Simulation summary

Au1 La1 O2 (R-3m, rhombohedral), (0001) biaxial strain, ε = +1.5%; r2SCAN; calculated energy band gap 2.67 eV
Cu1 O1 S1 Y1 (P4/nmm, tetragonal), pressurized to 5 GPa; HSE06+BSE; n_BSE(589 nm) 2.716
MgZnO2 (P-6m2), at 1.5 GPa; HSE06@PBE; calculated energy band gap 3.04 eV [experiment: Mg0.5Zn0.5O (alloy): band gap = 4.5 eV (film)]
TiWC2 (R3m); r2SCAN; V/N 10.3 A^3/atom
Cd2 Cs2 Li2 Se1 Te3 (C2, monoclinic); LDA (remark: doubtful: it includes the strain energy of another functional's geometry); E_form -0.92 eV per atom
AlGeO3 (P-31m); optPBE-vdW; Debye temperature from elastic constants 588.8 K
Cu4 S1 Se1 Te2 (P3m1, trigonal), (10-10) biaxial strain, ε = +1%; r2SCAN; V/N 21.6 A^3/atom
Cd1 Mg1 S1 Te1 (Pm, monoclinic), shear strain of +3.6% between the [001] and [010] directions; PET-MAD-S 1.6 (machine-learned potential); softest optical mode frequency at q = 0 (negative if unstable) 27.81 cm-1
Al2 As1 In2 N3 (Pmm2, orthorhombic); BEEF-vdW; E_form -0.32 eV per atom
macedonite (lead titanate), uniaxially strained by -2% along [100]; r2SCAN; softest optical mode frequency at q = 0 (negative if unstable) 99.60 cm-1; Tr(κ_L)/3 at 300 K 6.149 W/m-K; lattice thermal conductivity κ_⊥ (normal to c) at 300 K 7.168 W/m-K; direction-averaged lattice contribution to the thermal conductivity at 300 K with every element isotopically pure 6.163 W/m-K [experiment: unstrained PbTiO3 (P4mm): thermal conductivity = 2 W/(m K) (single crystal)]
Ba4N2FCl (R-3m); HSE06; calculated E_g^dir 1.947 eV; hole effective mass m_h* harmonically averaged over directions 2.451 mₑ; G_VRH 21.62 GPa; Hill Young's modulus E_H 56.13 GPa; single-crystal elastic constant C11 78.55 GPa; single-crystal elastic constant C12 33.39 GPa
NbPd2Al3 (P4/mmm); PBEsol; bulk modulus K 165 GPa